According to transition-state theory on rev-vdW-DF2//r²SCAN+rVV10 (no better than guessing on published processes), the initial uptake of HfCl4 with no inhibitor on bare Cu(111) versus hydroxylated monoclinic HfO2(-111), with 2.3 terminal OH and 2.3 bridging OH per nm² (precursor at 10 Pa) (remark: this method missed its lab check on sticking probabilities; first steps on ideal surfaces, not a film's selectivity; the limits are for a further step that takes 1 s or no time; this approach missed its lab check on selectivity; uptake on crystalline HfO2 may be too high) has a lower limit of log10 of the uptake rate on Cu(111) over that on crystalline HfO2 (150 °C) of -8.8, a lower limit of log10 of the uptake rate on Cu(111) over that on crystalline HfO2 (250 °C) of -10.2, a lower limit of log10 of the uptake rate on Cu(111) over that on crystalline HfO2 (350 °C) of -11.1, a upper limit of log10 of the uptake rate on Cu(111) over that on crystalline HfO2 (150 °C) of 0.0, a upper limit of log10 of the uptake rate on Cu(111) over that on crystalline HfO2 (250 °C) of 0.0 and a upper limit of log10 of the uptake rate on Cu(111) over that on crystalline HfO2 (350 °C) of -0.1.